Computed values

Q: What does AM05 give for Rh substituting for Pb in galena (PbS) (Fm-3m) (1 in 16) (remark: doubtful: it includes the strain energy of another functional's geometry)?
A: The substitution energy is 2.39 eV.

Q: What does HSE06 hybrid DFT give for the Ir_Zr defect in Zr2Si (I4/mcm) (1 in 16) (remark: doubtful: it includes the strain energy of another functional's geometry)?
A: The substitution energy is 0.75 eV.

Q: What does PET-MAD-S 1.6 (machine-learned potential) give for the Bi_Se defect (site 4 of 4) in 4H-NbSe2 (P-6m2) (1 in 24) (remark: doubtful: it includes the strain energy of another functional's geometry)?
A: The substitution energy is 1.95 eV.

Q: What does r2SCAN+SOC give for the Mo_Pd defect in PdSe2 (Pa-3) (1 in 8) (remark: doubtful: it includes the strain energy of another functional's geometry)?
A: The substitution energy is -0.22 eV.

Q: What does DFT (PBEsol) give for the Sr_Ba defect in Ba2Au (I4/mmm) (1 in 18)?
A: The substitution energy is 0.01 eV.

Task: estimate the DFT-LDA result for the Cd_Ag defect (site 3 of 6) in Ag2Cu (P3m1) (1 in 24) (remark: doubtful: it includes the strain energy of another functional's geometry).
Answer: substitution energy -0.24 eV

Task: estimate the r2SCAN meta-GGA result for the K_Ba defect in BaMg2Si2 (I4/mmm) (1 in 5).
Answer: substitution energy 1.31 eV

Task: estimate the r2SCAN meta-GGA result for the Mn_Cd defect (site 1 of 6) in Cd8S5SeTe2 (Pmm2) (1 in 16).
Answer: substitution energy -0.35 eV

Q: What does r2SCAN meta-GGA give for Y substituting for Ba in BaRh3Ge2 (P6/mmm) (1 in 6)?
A: The substitution energy is -0.60 eV.

Q: What does DFT (PBEsol) give for the Zn_Mn defect in Ca2MnSbO6 (P21/m) (1 in 4) (remark: not the ground state)?
A: The substitution energy is 0.57 eV.

Q: What does r2SCAN+D3(BJ) give for the Cl_Se defect (site 2 of 4) in InGaSe2 (P-6m2) (1 in 24) (remark: doubtful)?
A: The substitution energy is 0.90 eV.

Q: What does r2SCAN+rVV10 give for the S_O defect (site 1 of 3) in YCrO4F (C2/m) (1 in 16)?
A: The substitution energy is 2.80 eV.

Task: estimate the MACE-MPA-0 (machine-learned potential) result for the Rh_Ir defect in CrFe4Ir (F-43m) (1 in 4).
Answer: substitution energy 0.19 eV

Task: estimate the PET-OMAD-S (machine-learned potential) result for the Ge_In defect (11-fold site) in SrAg6In4 (P3) (1 in 12).
Answer: substitution energy 0.29 eV

Task: estimate the PET-OMat-S (machine-learned potential) result for the As_Al defect in L21 NbRu2Al (1 in 8).
Answer: substitution energy 1.68 eV

Task: estimate the r2SCAN meta-GGA result for Co substituting for Au in Au3Cu (Pm-3m) (1 in 24).
Answer: substitution energy 0.49 eV

Q: What does r2SCAN+D3(BJ)-ATM give for the Sb_Hf defect in CaLa2HfO6 (R3) (1 in 4)?
A: The substitution energy is 7.81 eV.

Q: What does HSE06+D3(BJ) give for the Si_Se defect in cinnabar-type HgSe (P3221) (1 in 12) (remark: doubtful: it includes the strain energy of another functional's geometry)?
A: The substitution energy is 2.65 eV.

Q: What does r2SCAN meta-GGA give for the Pd_Zr defect in ZrS (P4/nmm) (1 in 16) (remark: doubtful: the cells may differ in a second way, such as a distortion that only some of them made, so their differences needn't come from the stated change)?
A: The substitution energy is 1.25 eV.

Task: estimate the SevenNet-0+D3(BJ) (machine-learned potential) result for the As_Bi defect in Cs2LiBi (Cmcm) (1 in 8).
Answer: substitution energy 0.04 eV

Task: estimate the HSE06 hybrid DFT result for the Lu_Ir defect in IrGe4 (P3121) (1 in 6).
Answer: substitution energy 2.59 eV

Q: What does PET-OMAD-S (machine-learned potential) give for Se substituting for P (site 1 of 6) in In4Al3P6Sb (P1) (1 in 12)?
A: The substitution energy is -0.33 eV.

Task: estimate the HSE06 hybrid DFT result for the Cl_Se defect (3-fold site) in LaCuSe2 (P21/c) (1 in 16) (remark: doubtful: it includes the strain energy of another functional's geometry).
Answer: substitution energy 0.73 eV

Task: estimate the r2SCAN meta-GGA result for the Cl_S defect (next to 2 Hg and 2 Zn) in HgZn5S3Se3 (Pm) (1 in 6).
Answer: substitution energy 0.83 eV

Q: What does DFT-LDA give for the Mo_Ta defect (site 5 of 7) in Ta7WC4 (Pm) (1 in 14) (remark: doubtful: it includes the strain energy of another functional's geometry)?
A: The substitution energy is 0.78 eV.

Q: What does HSE06 hybrid DFT give for Sb substituting for Ge in BaMg2Zn2Ge2 (R-3m) (1 in 8) (remark: doubtful)?
A: The substitution energy is -0.15 eV.

Task: estimate the DFT (PBEsol) result for the Cu_Mg defect (site 1 of 2) in Mg2ZrFeRh4 (P4/mmm) (1 in 8).
Answer: substitution energy 1.16 eV

Task: estimate the AM05 result for the Ga_Si defect (site 10 of 10) in SnSi10C (Pm) (1 in 40) (remark: doubtful: it includes the strain energy of another functional's geometry).
Answer: substitution energy 0.51 eV

Q: What does r2SCAN+rVV10 give for the Ag_Pd defect in MgScPd4Ga2 (P4/mmm) (1 in 16) (remark: doubtful: it includes the strain energy of another functional's geometry)?
A: The substitution energy is 1.24 eV.

Q: What does HSE06 hybrid DFT give for a vanadium dopant on a W site (7-fold site) in MoW2O8 (Amm2) (1 in 6) (remark: doubtful: the cell isn't fully relaxed)?
A: The substitution energy is -0.93 eV.

Q: What does vdW-DF-cx give for Mn substituting for Pb in pyrite-type PbO2 (Pa-3) (1 in 8) (remark: doubtful: it includes the strain energy of another functional's geometry)?
A: The substitution energy is -1.93 eV.

Task: estimate the r2SCAN+SOC result for the Os_Ir defect in TaIrSi (F-43m) (1 in 16).
Answer: substitution energy 1.69 eV